Calculated properties

[r2SCAN] Ta2C (space group No. 164), point defect Cd_{Ta}: atomic magnetic moment of cadmium = 0 μB, defect relaxation volume = 3.1 Å^3, shortest Cd-C interatomic distance = 2.48 Å, shortest Cd-Ta interatomic distance = 2.86 Å